Computed values

formula & space group & system & functional & result \\
\hline
WMoGe$_{2}$Si$_{2}$ & Amm2, #38 & substitutional zirconium on the tungsten site, 1/6 substitution & MS2 & density of electronic states g(E) within roughly 0.4 eV on either side of the Fermi level 0.238 states/eV per atom \\
Nb$_{2}$Mo$_{2}$O$_{9}$N & Imma, #74 & dopants far apart & MS-B86bl & density of electronic states g(E) within roughly 0.4 eV on either side of the Fermi level 0.167 states/eV per atom \\
Ta2Mn3Au & P63/mmc & - & HSEsol & density of electronic states g(E) within roughly 0.4 eV on either side of the Fermi level 0.528 states/eV per atom \\
TaW$_{4}$ & I4/m, #87 & neutral tungsten antisite on the tantalum site, 25 atoms/cell & HSE12 & density of electronic states g(E) within roughly 0.4 eV on either side of the Fermi level 0.258 states/eV per atom \\
Pt$_{5}$Sn$_{2}$ & P4/mmm, #123 & - & DFT (r2SCAN) & density of electronic states g(E) within roughly 0.4 eV on either side of the Fermi level 0.251 states/eV per atom \\
Hf$_{2}$Ni$_{4}$ZnAl & P$\bar{3}$m1, #164 & substitutional lead on the aluminum site, 1/4 substitution & MS1 & density of electronic states g(E) within roughly 0.4 eV on either side of the Fermi level 0.577 states/eV per atom \\
Sr4YSe5 & I4/m & Zr substituting for Sr, 1 in 16 & N12 & density of electronic states g(E) within roughly 0.4 eV on either side of the Fermi level 0.236 states/eV per atom \\
PdTe$_{2}$ (palladium ditelluride) & P$\bar{3}$m1, #164 & - & SOGGA & density of electronic states g(E) within roughly 0.4 eV on either side of the Fermi level 0.464 states/eV per atom \\
Sc$_{4}$Ag$_{2}$CuAl & R$\bar{3}$m, #166 & neutral silver antisite on the scandium site (8-fold site), 32 atoms/cell & hybrid DFT (HSE06) & density of electronic states g(E) within roughly 0.4 eV on either side of the Fermi level 0.548 states/eV per atom \\
MgCrFe2B4 & Pmmm & N substituting for B (3-fold site), 1 in 16 & hybrid DFT (HSE06) & density of electronic states g(E) within roughly 0.4 eV on either side of the Fermi level 0.175 states/eV per atom; spin polarisation near the Fermi level -17.17 %; total spin magnetic moment of the cell 27.04 Bohr magnetons; maximum site-projected spin moment 2.596 Bohr magnetons \\
Hf$_{3}$B$_{2}$Bi & P6$_{3}$/mmc, #194 & neutral hafnium interstitial, 36 atoms/cell & v2-sregTM & density of electronic states g(E) within roughly 0.4 eV on either side of the Fermi level 0.460 states/eV per atom \\
Mg$_{2}$Rh$_{6}$C & Fm$\bar{3}$m, #225 & - & DFT-PBEsol & density of electronic states g(E) within roughly 0.4 eV on either side of the Fermi level 0.750 states/eV per atom \\
Mg$_{5}$Sc$_{6}$Al & Cmmm, #65 & neutral scandium-site vacancy (next to 1 Al, 7 Mg and 6 Sc), 36 atoms/cell & hybrid DFT (HSE06) & density of electronic states g(E) within roughly 0.4 eV on either side of the Fermi level 0.727 states/eV per atom \\
NbMoO$_{5}$ & P4/nmm, #129 & - & r2SCAN+rVV10 & density of electronic states g(E) within roughly 0.4 eV on either side of the Fermi level 0.313 states/eV per atom \\
FeCoNi$_{3}$ & Cm, #8 & - & PBEsol+SOC & density of electronic states g(E) within roughly 0.4 eV on either side of the Fermi level 1.090 states/eV per atom; maximum site-projected spin moment 2.675 Bohr magnetons; maximum absolute local orbital moment 0.072 Bohr magnetons \\
Ti$_{3}$Fe$_{8}$Al & P3m1, #156 & neutral titanium-site vacancy (next to 12 Fe and 4 Ti), 36 atoms/cell & DFT-PBEsol & density of electronic states g(E) within roughly 0.4 eV on either side of the Fermi level 1.126 states/eV per atom; spin polarisation near the Fermi level -2.69 %; total spin magnetic moment of the cell 20.2 Bohr magnetons; maximum site-projected spin moment 1.298 Bohr magnetons \\
LaRuPd2Al4 & R-3m & neutral Al-on-La antisite, 32-atom cell & hybrid DFT (HSE06) & density of electronic states g(E) within roughly 0.4 eV on either side of the Fermi level 0.342 states/eV per atom \\
MnAl$_{12}$ & Im$\bar{3}$, #204 & substitutional thallium on the aluminum site, 8.33% Tl substitution & DFT (r2SCAN) & density of electronic states g(E) within roughly 0.4 eV on either side of the Fermi level 0.296 states/eV per atom \\
PtAgHg$_{3}$Cu$_{3}$ & Pmmm, #47 & - & DFT-PBEsol & density of electronic states g(E) within roughly 0.4 eV on either side of the Fermi level 0.316 states/eV per atom; frequency of the highest optical mode at Γ in the computed cell 181.5 cm^-1 \\
CuGa$_{2}$Te$_{4}$ & I$\bar{4}$2m, #121 & neutral copper-site vacancy, 35 atoms/cell & DFT-PBEsol & density of electronic states g(E) within roughly 0.4 eV on either side of the Fermi level 0.375 states/eV per atom \\
TaWGe & P31m, #157 & substitutional hafnium on the tantalum site, 1/9 substitution & r2SCAN+SOC & density of electronic states g(E) within roughly 0.4 eV on either side of the Fermi level 0.421 states/eV per atom \\
CuMnFe$_{4}$O$_{8}$ & F$\bar{4}$3m, #216 & neutral manganese antisite on the iron site, 28 atoms/cell & r2SCAN+rVV10 & density of electronic states g(E) within roughly 0.4 eV on either side of the Fermi level 0.408 states/eV per atom; spin polarisation near the Fermi level 46.33 %; total spin magnetic moment of the cell 46.76 Bohr magnetons; maximum site-projected spin moment 4.149 Bohr magnetons \\
MgRh$_{3}$B & C2, #5 & substitutional cadmium on the magnesium site, 1/6 substitution & DFT-PBEsol & density of electronic states g(E) within roughly 0.4 eV on either side of the Fermi level 0.652 states/eV per atom \\
Nb4GeSe8 & P-1 & neutral Ge-on-Nb antisite (site 1 of 2), 26-atom cell & DFT (LDA) & density of electronic states g(E) within roughly 0.4 eV on either side of the Fermi level 0.435 states/eV per atom \\